Compound; Symmetry; System; Functional; Remark; Result
Rb2HfCl4Br2; I4/m; -; r²SCAN; -; mean atomic volume 31 Å^3/atom
Cu2SnTe3; Imm2; -; rev-vdW-DF2; -; mean atomic volume 30 Å^3/atom
Ba2MgS2Cl2; I4/mmm; -; GGA-PBEsol; -; mean atomic volume 27 Å^3/atom
PbCoCu2O4; P4/mmm; -; optB86b-vdW; -; net magnetization 0.2 μ_B/atom
Sr2Mg3O5; Immm; uniaxial strain ε = -0.8% along [001]; HISS; -; "calculated smallest direct gap 4.233 eV; E_strain 0.545 meV/atom; σ (uniaxial, tension positive) -1.726 GPa"
AgGeNO; Pmc2_1; -; GGA-PBEsol; -; "mean high-frequency relative permittivity 5.640; n_avg (long-wavelength limit, mean over directions) 2.375"
Sc2S2Te; Immm; +4.5% biaxial strain in the (100) plane; PBEsol0; -; calculated E_gap 2.0 eV
WC-type ZrSe; -; -; RPA@r2SCAN; doubtful: it includes the strain energy of another functional's geometry; E_form -1.6 eV/atom